DFT results

tetragonal Hg2MgTe4Zn in P-4m2, tetragonal, +1% uniaxial strain along [001] by DFT (r2SCAN) -> computed bandgap 0.7 eV
rhombohedral Cr6Ti7 in R-3m, rhombohedral by r²SCAN+rVV10 -> DOS within ~0.4 eV of EF 1.165 states/eV per atom
monoclinic AsBiSb2Sc4 in P2/m, monoclinic, at 0.5 GPa by DFT (PBEsol) -> DOS within ~0.2 eV of EF 0.192 states/eV per atom
WAu3 in Pmmn, +1.5% uniaxial strain along [010] by PET-OMat-S (machine-learned potential) -> atomic volume 17 Å³/atom
orthorhombic BaCu2S4Ti in I222, orthorhombic, at 1.5 GPa by SCAN -> computed bandgap 0.8 eV
rhombohedral F6RhSb in R-3, rhombohedral by DFT (LDA) -> computed bandgap 1.1 eV
orthorhombic AlB4Mn2Ta in Pmmm, orthorhombic by rSCAN -> DOS within ~0.2 eV of EF 0.448 states/eV per atom, spin polarization P close to the Fermi level -61.34 %, highest spin magnetic moment among all atomic sites 2.517 μ_B
CoNi2Hg in P4/mmm, on the lattice of CoNi2Zn by DFT (LDA) -> net magnetization 0.6 Bohr magnetons per atom